First-principles data

We ran r²SCAN+rVV10 on methylsilane adsorbed on amorphous SiO2 with 4.1 OH per 100 Å² of surface (slab cell with a surface area of 1.45 nm²) (remark: not checked against measurements; one patch of a glass that a learned potential made; the slab has a lower form) and found that its ΔE_ads for the molecularly adsorbed state (negative = stable) is -0.48 eV.
We ran optB88-vdW//r²SCAN+rVV10 on pyridine adsorbed on a-Si3N4 with 4.3 NH2/nm² and 4.3 NH/nm² (slab cell with a surface area of 1.16 nm²) (remark: not checked against measurements; one patch of a glass that a learned potential made; the slab has a lower form) and found that its ΔE_ads for the molecularly adsorbed state (negative = stable) is -0.75 eV.
We ran optB88-vdW//r²SCAN+rVV10 on Mo(C6H6)2 adsorbed on bare W(110) surface (slab cell with a surface area of 1.13 nm²) (remark: not checked against measurements; a structure isn't fully relaxed; crowded by its periodic images; the adsorbed molecule has a nearly broken bond) and found that its ΔE_ads for the molecularly adsorbed state (negative = stable) is -4.10 eV.
We ran r²SCAN+rVV10 on HfI4 adsorbed on a full inhibitor layer of (dimethylamino)trimethylsilane (bound by SiMe3(NMe2) → SiC5H14N* + ½ H2; 1.9 per nm²), less one molecule per cell, on bare Ru(0001) (1.57 nm² cell) (remark: not checked against measurements) and found that its ΔE_ads for the molecularly adsorbed state (negative = stable) is -4.97 eV.